{"formula": "[Si(C2O4)2(OH)2]²⁻ anion in water", "case": "octahedral, singlet, ligand bound by 4 carboxyl O; ligand, in any protonation state: oxalate", "xc": "B3LYP-D4/C-PCM with 12 explicit outer waters", "mean Si–O_carboxyl distance [angstrom]": 1.839, "⟨r(Si–O_OH)⟩ [angstrom]": 1.708, "total number of HBs donated to the outer solvating waters": 2, "number of H-bonds accepted by the solute from the outer waters": 9}
{"formula": "Pca2_1 HfO2:(Al,Si) with 12.5% Al and 6.25% Si on the cation sublattice and 3.12% charge-compensating V_O on the O sublattice", "case": "stress-free, one quasi-random Hf26Al4Si2O62 cell, single domain, axis 1 the long one and 3 along the polarization as counted from fluorite", "xc": "r2SCAN meta-GGA", "remark": "not checked against measurements", "clamped-film piezoelectric coefficient d33,f along c [pm/V]": -4.70}
{"formula": "c-Si", "case": "B_Si–Fe_i center, charge +1, spin 2, about Cs symmetry, nucleus: B with 4 Si at 2.10 to 2.17 Å and 1 Fe at 2.17 Å, part of the defect, 2.17 Å from the atom with the most spin", "xc": "HSE06 hybrid DFT", "e²qQ/h for ¹¹B [MHz]": -0.64, "quadrupolar asymmetry parameter η_Q": 0.57, "N↑ − N↓ in the atom's Voronoi cell [electrons]": 0.071, "PAW-sphere s spin population of the atom [electrons]": -0.002, "net p-electron spin within the atom's projector augmented-wave sphere [electrons]": 0.033}
{"formula": "a-SiO2 (4.1 OH/nm²)", "case": "reaction O-H* + HfCp2Cl2 → O-Hf(C5H5)Cl2* + CpH (HfCp2Cl2 = dichlorobis(cyclopentadienyl)hafnium), 1.45 nm² cell", "xc": "rev-vdW-DF2//r²SCAN+rVV10", "remark": "not checked against measurements; includes a surface proton's move; one patch of a glass that a learned potential made; the slab has a lower form", "ΔE_rxn (separated reactants → adsorbed products) [eV]": -0.97, "energy of the separated products relative to the separated reactants [eV]": -0.67, "desorption energy E_des of the gas-phase product [eV]": 0.30}
{"formula": "an adlayer of atomic C on Rh(111)", "case": "1.01 nm² cell", "xc": "r²SCAN+rVV10//rev-vdW-DF2", "remark": "the surface itself rearranges; the slab's lower magnetic state isn't used", "mean energy of formation per adsorbate from CH4(g) and H2(g) at 12.9 per nm² [eV]": 2.74}
{"formula": "reaction CH3C(CH)O* + O* → CH3C(C)O* + OH* on the Co(0001) surface", "xc": "harmonic transition-state theory on optB88-vdW//rev-vdW-DF2", "remark": "the same calculation in rev-vdW-DF2 missed its lab check on barriers", "log10 of the forward rate constant in site⁻¹ s⁻¹ at 200 °C and unit coverages": 0.2, "log10 of the forward rate constant in site⁻¹ s⁻¹ at 300 °C and unit coverages": 2.4, "log10 of the forward rate constant in site⁻¹ s⁻¹ at 400 °C and unit coverages": 4.1, "log10 of the backward rate constant in site⁻¹ s⁻¹ at 300 °C and unit coverages": 5.6}
{"formula": "initially bare NiAl(110), after adsorbing 17.3 F per nm²", "case": "reaction HF(g) → F(surface) + 1/2 H2(g), 0.92 nm² cell", "xc": "r²SCAN+rVV10", "remark": "this method missed its lab check; a rebuilt layer, which a real surface needn't reach", "mean reaction energy between zero coverage and this coverage [eV]": -1.65}
{"formula": "amorphous indium gallium zinc oxide with an atomic ratio of In:Ga:Zn = 1:3:6", "case": "O atom (of a hydroxyl; neighbours Ga at 1.98 Å (which has 4 O), Zn at 2.07 Å (5 O), Zn at 2.10 Å (4 O); H at 0.975 Å; 0.97 Å from the defect) at interstitial H (charge -1; as a hydroxyl; nearest metals Ga at 2.4 Å, Zn at 2.5 Å, Zn at 2.6 Å, Zn at 2.7 Å and Ga at 2.9 Å)", "xc": "LAK ΔSCF on r²SCAN geometries", "remark": "a learned potential made the glass; metals trap two of the electrons, and in HSE06 such forms are almost never as stable as charge +1; includes a lasting rearrangement of the glass; without the cell's charged background, about 0.2 eV higher per unit of positive charge", "O 1s core-level binding energy shift relative to the O average in the defect-free film [eV]": 2.24}
{"formula": "gas-phase dissociative electron attachment e⁻ + SnMe2I → SnMeI⁻ + CH3", "xc": "r²SCAN-D4//ωB97X-D3(BJ)", "remark": "not checked against measurements", "thermochemical threshold E_th(0 K) [eV]": -0.13}
{"formula": "a (001) superlattice of perovskite SrTiO3 and SrZrO3", "case": "1 and 1 cation planes in turn, stress-free, space group Pc, pseudocubic axes a ≤ b", "xc": "DFT (PBEsol)", "remark": "not checked against measurements; the cell is polar, so this may be a frozen ferroelectric's response; omits the quantum motion that keeps real SrTiO3 non-polar", "ionic contribution to the polarization based on formal charges [μC cm⁻²]": 16.8}
{"formula": "substrate-free ultrathin HfO2 film (polar orthorhombic Pmn21 parent phase, (110) orientation, 4 cation layers)", "case": "indexed on a 3.4 × 5.1 × 3.8 Å cell, bare", "xc": "LDA on r²SCAN+rVV10 geometries", "remark": "not checked against measurements", "E_surf (mean of both faces) [J/m²]": 1.58, "E_rel (reference: bulk monoclinic P21/c) [meV per cation]": 676.0, "energy of the uncleaved crystal above the bulk monoclinic phase (space group P21/c) [meV per cation]": 101.0, "abs(E_vac(top face) − E_vac(bottom face)) [eV]": 0.01}
{"formula": "VO(OH)⁻ formation through loss of neutral OH in DEA to gaseous VO(OH)2", "xc": "r²SCAN-D4//ωB97X-D3(BJ)", "remark": "not checked against measurements", "thermochemical threshold E_th(0 K) [eV]": 3.60}